Calculated properties

1. V_O + 2 H near the a-Al<sub>2</sub>O<sub>3</sub>/a-InGaZnO<sub>4</sub> interface, distance from interface 2 into the amorphous InGaZnO<sub>4</sub>: 1.6 Å: TASK (remark: one site in one model; a metastable level in HSE06; the passivant doesn't stay bonded at the defect; the same calculation in HSE06 missed its lab check) trap energy E<sub>T</sub> − E<sub>V</sub> for the +1/0 transition, with respect to the a-InGaZnO<sub>4</sub> valence band 1.35 eV
2. O vacancy with 2 of its neighboring O swapped for 2 N, near the a-SiO<sub>2</sub>/a-InGaZnO<sub>4</sub> interface, distance from interface 2 into the amorphous InGaZnO<sub>4</sub>: 1.2 Å: HSE06 (remark: one site in one model; the glass itself may hold the carrier; this method missed its lab check) trap energy E<sub>T</sub> − E<sub>V</sub> for the +1/0 transition, with respect to the a-InGaZnO<sub>4</sub> valence band 0.92 eV